BaCaPb2Cl8 [Pmmm] was studied in r²SCAN+rVV10, where its formation energy equals -2.15 eV/atom.

BaPt3Si [P4mm] was studied in r²SCAN, where its interband ε2 (0.5 eV) equals 13, its interband ε2 (0.75 eV) equals 29, its interband ε2 (1 eV) equals 38, its interband ε2 (1.25 eV) equals 39, its interband ε2 (1.5 eV) equals 35 and its interband ε2 (2 eV) equals 20.

Rb4SiTe4 [P4_2/nmc] was studied in r²SCAN+rVV10, where its mean Bader basin volume (Rb) equals 31.6 Å³, its mean Bader basin volume (Si) equals 15.1 Å³ and its mean Bader basin volume (Te) equals 58.8 Å³.

Within r²SCAN, FeNi2Rh3 [Cmmm] is found to have a site moments (Fe) of 3.29 μB.